Computed values

Within r²SCAN, a neutral Sr vacancy (site 2 of 2) in Sr8AuAs5 (space group I-4) (28-atom cell) is found to have an average nearest-neighbor outward relaxation at the defect site of -0.035 Å and a maximum change in position of a host atom of 1.425 Å.

Within GGA-PBEsol, a neutral P vacancy (5-fold site) in YCu3P2 (space group P-1) (24-atom cell) is found to have an average nearest-neighbor outward relaxation at the defect site of -0.113 Å and a maximum change in position of a host atom of 0.229 Å.

Within r²SCAN, a neutral vacant hafnium site (3-fold site) in monoclinic Hf4SiC2 (space group P21/m, #11) (simulation box of 28 atoms) is found to have an average nearest-neighbor outward relaxation at the defect site of 0.120 Å and a maximum change in position of a host atom of 0.158 Å.

Within r2SCAN+D3(BJ), a neutral I vacancy in AgC4NH3I (space group P-1) (60-atom cell) is found to have an average nearest-neighbor outward relaxation at the defect site of 0.447 Å and a maximum change in position of a host atom of 0.938 Å.

Within r2SCAN+D3(BJ), a neutral vacant sulfur site (site 2 of 4) in rhombohedral InGa3S4 (space group R3m, #160) (simulation box of 32 atoms) is found to have an average nearest-neighbor outward relaxation at the defect site of -0.231 Å and a maximum change in position of a host atom of 0.234 Å.

Within r²SCAN, a neutral vacant phosphorus site in triclinic CdSnPAs (space group P1, #1) (simulation box of 32 atoms) is found to have an average nearest-neighbor outward relaxation at the defect site of 0.048 Å and a maximum change in position of a host atom of 0.455 Å.

Within r2SCAN+rVV10, a neutral molybdenum antisite on the selenium site (site 2 of 7) in triclinic TiMo3Se7Te (space group P1, #1) (simulation box of 24 atoms) (remark: doubtful: the cells may differ in a second way, such as a distortion that only some of them made, so their differences needn't come from the stated change) is found to have an average nearest-neighbor outward relaxation at the defect site of -0.016 Å and a maximum change in position of a host atom of 0.996 Å.

Within r²SCAN, a neutral Cu-on-Al antisite in Pt2Cu2Al (space group R-3m) (35-atom cell) is found to have an average nearest-neighbor outward relaxation at the defect site of -0.014 Å and a maximum change in position of a host atom of 0.035 Å.

A neutral vacant platinum site (site 2 of 3) in monoclinic NiPt (space group P2/m, #10) (simulation box of 36 atoms) was studied in GGA-PBEsol, where its average nearest-neighbor outward relaxation at the defect site equals -0.058 Å and its maximum change in position of a host atom equals 0.072 Å.

Within r²SCAN, a neutral silver antisite on the selenium site in cubic Pd2AgSe4 (space group Fd-3m, #227) (simulation box of 56 atoms) is found to have an average nearest-neighbor outward relaxation at the defect site of 0.144 Å and a maximum change in position of a host atom of 0.516 Å.

Within GGA-PBEsol, a neutral gold antisite on the yttrium site in monoclinic YAu6Al (space group C2/m, #12) (simulation box of 32 atoms) is found to have an average nearest-neighbor outward relaxation at the defect site of -0.040 Å and a maximum change in position of a host atom of 0.125 Å.

A neutral N-on-In antisite (site 1 of 6) in In6NP5 (space group P3m1) (36-atom cell) was studied in r²SCAN, where its average nearest-neighbor outward relaxation at the defect site equals -0.431 Å and its maximum change in position of a host atom equals 0.543 Å.

Within r²SCAN, a neutral titanium antisite on the indium site in cubic Ti6InBi (space group Pm-3, #200) (simulation box of 32 atoms) is found to have an average nearest-neighbor outward relaxation at the defect site of -0.106 Å and a maximum change in position of a host atom of 0.122 Å.

Within r²SCAN, a neutral vacant magnesium site (site 2 of 2) in rhombohedral Mg2CdHg4Te7 (space group R3m, #160) (simulation box of 42 atoms) is found to have an average nearest-neighbor outward relaxation at the defect site of -0.205 Å and a maximum change in position of a host atom of 0.341 Å.

Within r²SCAN, a neutral vacant gold site in tetragonal RuAuZn2 (space group P4/mmm, #123) (simulation box of 32 atoms) is found to have an average nearest-neighbor outward relaxation at the defect site of -0.065 Å and a maximum change in position of a host atom of 0.116 Å.

Within r²SCAN, a neutral vacant platinum site (next to 8 Pd and 4 Pt) in monoclinic Pt3Pd4Au (space group C2/m, #12) (simulation box of 32 atoms) is found to have an average nearest-neighbor outward relaxation at the defect site of -0.050 Å and a maximum change in position of a host atom of 0.078 Å.

A neutral Pt-on-Mg antisite in Mg2Pt3Si (space group R-3m) (24-atom cell) was studied in r²SCAN, where its average nearest-neighbor outward relaxation at the defect site equals -0.033 Å and its maximum change in position of a host atom equals 0.317 Å.

Within r²SCAN, a neutral vacant silicon site (site 1 of 4) in monoclinic SnGeSi4N8 (space group Pm, #6) (simulation box of 28 atoms) (remark: doubtful: the cell, or its vacuum, may be too small for this result) is found to have an average nearest-neighbor outward relaxation at the defect site of 0.382 Å and a maximum change in position of a host atom of 0.990 Å.

Within r²SCAN, a neutral In vacancy (site 1 of 2) in ScInGaN3 (space group C2) (36-atom cell) is found to have an average nearest-neighbor outward relaxation at the defect site of 0.090 Å and a maximum change in position of a host atom of 0.450 Å.

A neutral palladium antisite on the zirconium site in orthorhombic ZrPdSb (space group Pnma, #62) (simulation box of 24 atoms) was studied in r²SCAN, where its average nearest-neighbor outward relaxation at the defect site equals 0.014 Å and its maximum change in position of a host atom equals 0.183 Å.

A neutral vacant calcium site (11-fold site) in tetragonal Ca4Ni3Bi8 (space group P-4m2, #115) (simulation box of 30 atoms) was studied in r²SCAN, where its average nearest-neighbor outward relaxation at the defect site equals -0.204 Å and its maximum change in position of a host atom equals 0.913 Å.

Within r²SCAN, a neutral vacant oxygen site (next to 1 Mo and 2 Nb) in tetragonal NbMoO4 (space group I-4m2, #119) (simulation box of 30 atoms) is found to have an average nearest-neighbor outward relaxation at the defect site of 0.013 Å and a maximum change in position of a host atom of 0.151 Å.

Within r²SCAN, a neutral Co vacancy in RuRh3Co2Al6 (space group P4/mmm) (48-atom cell) is found to have an average nearest-neighbor outward relaxation at the defect site of -0.019 Å and a maximum change in position of a host atom of 0.022 Å.

Within r²SCAN, a neutral vacant silver site in triclinic Au5Ag2 (space group P-1, #2) (simulation box of 28 atoms) is found to have an average nearest-neighbor outward relaxation at the defect site of -0.043 Å and a maximum change in position of a host atom of 0.072 Å.